DFT results

Formula; Symmetry; Case; experiment; Method; Remark; Result
ZnTe; F-43m; +2.25% shear strain between [001] and [110]; -; PBEsol; -; "ΔE vs. the undeformed cell 1.421 meV/atom; σ_shear 0.728 GPa"
GeSn2S3Se3; R3; -; -; r2SCAN+D3(BJ); doubtful; hole effective mass mh* harmonically averaged over directions 0.593 m_e
ZrSnSe2Te2; P3m1; -; -; r2SCAN+rVV10+SOC; -; density of electronic states g(E) within roughly 0.2 eV on either side of the Fermi level 0.154 states/eV per atom
ordered In0.25Ga0.75P0.75Sb0.25; P3m1; biaxially strained by +0.8% in the (11-20) plane; -; r²SCAN; -; "unit cell dimension a 4.064 Å; lattice constant c 13.48 Å; mass density 4.672 g/cm^3; average nearest-neighbour interatomic distance 2.436 Å; min. Ga–1NN distance 2.358 Å; maximum distance from Ga to its first-shell neighbors 2.673 Å"
Sr6SnSiNF; F-43m; -; -; MS2; doubtful: it includes the strain energy of another functional's geometry; formation energy -1.08 eV/atom
ordered Ba0.5Sr0.5CuAs; P-3m1; -; -; LDA; -; density of electronic states g(E) within roughly 0.2 eV on either side of the Fermi level 0.151 states/eV per atom
TiSSe; Pnma; -; -; PET-OMAD-S (machine-learned potential); -; lowest optical phonon frequency at Γ (imaginary shown as negative) 31.50 cm⁻¹
SiO2; P21/c; biaxially strained by +1.5% in the (100) plane; "unstrained SiO2 (amorphous): electronic permittivity 2.25; unstrained SiO2 (quartz): refractive index 1.544 (at 589 nm, uniaxial crystal)"; PBEsol; -; "relative permittivity εr (electronic contribution, averaged over directions) 2.211; n∞ (orientational average) 1.487"
SrCaYAgSe4; P2/m; biaxially strained by -1.6% in the (001) plane; -; r²SCAN; -; "maximum distance from Se to its first-shell neighbors 3.070 Å; lattice strain Δd/d0 of the (001) planes 1.439 %"
SrY2F8; C2/m; uniaxially strained by -1.5% along [001], zero transverse strain; -; PBEsol; -; "ΔE vs. the undeformed cell 1.486 meV/atom; longitudinal stress in uniaxial tension (+) or compression (−) -2.478 GPa"
BaAs3; C2/m; -; -; PBEsol; without LO-TO splitting; highest phonon wavenumber at q = 0 (without LO–TO splitting) 242 cm⁻¹
In4AlGaP2As4; Cm; biaxially strained by -0.75% in the (001) plane; -; HSE06; -; "unit cell dimension a 21.54 Å; lattice parameter b 4.138 Å; lattice constant c 7.240 Å; mass density 5.002 g/cm^3; average nearest-neighbour interatomic distance 2.502 Å; min. As–1NN distance 2.438 Å"
RbSr2TaO5; Immm; -; -; r²SCAN; -; average volume per atom 16.1 Å3/atom
Ca3BBiO3; P63/mmc; -; -; MACE-MPA-0+D3(BJ) (machine-learned potential); -; average volume per atom 18.1 Å3/atom
Ti8Mo2NiPt; I4/mmm; biaxially strained by -1.5% in the (100) plane; -; HSE06; -; "density of electronic states g(E) within roughly 0.4 eV on either side of the Fermi level 0.966 states/eV per atom; ΔE vs. the undeformed cell 4.722 meV/atom; average in-plane stress (σxx + σyy)/2 (tensile > 0) -2.772 GPa"
Zr3Pt; Pm-3n; -; -; r²SCAN; doubtful; "total EPC strength λ 1.179; conduction-electron mean free path at 300 K 1.306 nm"